r2SCAN+rVV10 run on a-Al₂O₃ (7.2 OH/nm²), reaction OH* + PhPO3H2 → C6H6O3P* + H2O (PhPO3H2 = phenylphosphonic acid), supercell area of 1.11 nm² (remark: one patch of a glass that a learned potential made; the slab has a lower form) finished: Bader charge of the reacting Al atom at the transition state = 2.59 e, Bader charge of the reacting H atom at the transition state = 0.66 e
DD-PBE0 on HSE06 geometries run on diamond cubic Si (Fd3̄m, #227), Pt interstitial defect, charge +1, spin 1/2, about C2h symmetry, nucleus: Si with 4 Si at 2.32 to 2.60 Å and 1 Pt at 2.41 Å, 2.6 Å from the atom with the most spin, mean of 4 alike (remark: probably depends on the cell's size) finished: atomic spin population (Voronoi partitioning) = 0.023 electrons
r2SCAN+rVV10 run on (100) slab in vacuum with 9 cation layers cleaved from bulk rock-salt GaN (space group Fm-3m), adsorbate-free (remark: not checked against measurements; the k-mesh can miss a band edge) finished: electron affinity E_vac − E_C (bulk E_C, avg. of both faces) = 3.77 eV
PBEsol run on WSi2 (I4/mmm), C11b structure finished: cell parameter a = 3.203 Å, cell parameter along the c axis = 7.816 Å [expt.: a = 3.218, c = 7.896 Å (MoSi2 type)]
r2SCAN run on amorphous InGaZnO₄ with a low mass density of 5.53 g cm⁻³, O atom (bonded to 2 In and 1 Zn; 3.02 Å from the defect) at an O vacancy holding one H (charge -1; as H on metal; the missing O was bonded to 1 In, 1 Ga and 2 Zn; nearest metals Ga at 1.9 Å, Zn at 2.0 Å, In at 2.2 Å, Zn at 2.7 Å and Ga at 3.5 Å) (remark: not checked against measurements; a learned potential made the glass; it may ionize in a larger cell; metals trap two of the electrons, and in HSE06 such forms are almost never as stable as charge +1; without the cell's charged background, about 0.2 eV higher per unit of positive charge; with the core hole its sign may differ) finished: initial-state oxygen 1s core-electron binding energy minus its mean value in the film without defects = -0.17 eV, initial-state O 1s core-level shift (CLS) from the same atom's binding energy in the pristine structure = -0.25 eV
r2SCAN+rVV10 run on a 2-atom Ta cluster on monolayer WSe2 (remark: this method missed its lab check; reactions weren't searched for, so a lower one may exist) finished: energy of the configuration with broken surface bonds relative to the lowest-energy intact one = -4.85 eV
r2SCAN run on anatase TiO₂, H interstitial defect neighboring a Ti monovacancy, charge -3, C1 symmetry, local vibrational mode: the highest of 2, mainly a stretch of O-H finished: KE(defect H)/KE(mode) = 0.94, mode kinetic energy fraction on O at 0.99 Å from the defect's H = 0.06, polar angle θ of the displacement relative to c (defect H) = 62 deg
HSE06+rVV10 on r2SCAN+rVV10 geometries run on free-standing h-BN monolayer with one hexagonal ring removed and its 6 rim atoms each terminated with one H, plus one Mo adatom (remark: not checked against measurements; the top is a crossing of two electronic states; a trap on the path costs more to leave; assumes that the spin changes freely) finished: barrier to cross the sheet from its landing position = 0.80 eV